Calculated properties

When tetragonal CuIn2PSe2 in I-4m2, no. 119 is calculated with r²SCAN+rVV10, the volume is 24.6 Å³ per atom. When triclinic HfTiO4 in P-1, no. 2 is calculated with DFT-r2SCAN, the Frohlich binding (hole) is 228 meV and the Frohlich binding (electron) is 391 meV.